First-principles data

V₂Hf₂C₃ [R-3m, No. 166] / r2SCAN / calculated density: 9.84 g/cm^3 / energy above the convex hull of competing phases: 132 meV/atom / cohesive energy (E_coh): 7.16 eV per atom / DOS(EF): 0.37 per eV per atom
Pt₅Sc₃ [P-62m, No. 189] / r2SCAN / calculated density: 13.07 g/cm^3 / energy above the convex hull of competing phases: 52 meV/atom / cohesive energy (E_coh): 6.25 eV per atom / DOS(EF): 0.57 per eV per atom
Ni₃Fe₃B₂ [P2₁, No. 4] / r²SCAN+rVV10 / calculated density: 7.95 g/cm^3 / energy above the convex hull of competing phases: 68 meV/atom / cohesive energy (E_coh): 5.43 eV per atom / DOS(EF): 0.55 per eV per atom
RuHf₁₅Si₁₆ [Cm, No. 8] / r2SCAN / calculated density: 10.01 g/cm^3 / energy above the convex hull of competing phases: 66 meV/atom / cohesive energy (E_coh): 6.30 eV per atom / DOS(EF): 0.37 per eV per atom
rhombohedral GdOF / r2SCAN / calculated density: 7.70 g/cm^3 / energy above the convex hull of competing phases: -43 meV/atom / cohesive energy (E_coh): 6.69 eV per atom [experiment: GdOF (phase not stated): density = 7.67 g/cm³]
NiTi₆C₄ [Cmcm, No. 63] / r2SCAN / calculated density: 5.14 g/cm^3 / energy above the convex hull of competing phases: 18 meV/atom / cohesive energy (E_coh): 6.60 eV per atom / DOS(EF): 0.31 per eV per atom
Mn₂B₃ [Cmcm, No. 63], NSP calculation / r2SCAN / calculated density: 6.33 g/cm^3 / cohesive energy (E_coh): 5.11 eV per atom / DOS(EF): 0.962 per eV per atom
ordered Mg₀.₇₅Zn₀.₂₅Se [Pmn2₁, No. 31] / r2SCAN / calculated density: 3.71 g/cm^3 / energy above the convex hull of competing phases: 10 meV/atom / cohesive energy (E_coh): 3.40 eV per atom
La3Ir2Cu [Pnma] / r2SCAN / calculated density: 9.74 g/cm^3 / energy above the convex hull of competing phases: 11 meV/atom / cohesive energy (E_coh): 5.61 eV per atom / DOS(EF): 0.53 per eV per atom
Sm2Rh3Ge [R-3m] / r2SCAN / calculated density: 10.44 g/cm^3 / energy above the convex hull of competing phases: -14 meV/atom / DOS(EF): 0.52 per eV per atom
Tm₃NdS₆ [P2₁/m, No. 11] / r2SCAN / calculated density: 6.56 g/cm^3 / energy above the convex hull of competing phases: 35 meV/atom
ZnPd₄ [R-3m, No. 166] / r²SCAN+rVV10 / calculated density: 11.30 g/cm^3 / energy above the convex hull of competing phases: 78 meV/atom / cohesive energy (E_coh): 4.11 eV per atom / DOS(EF): 0.71 per eV per atom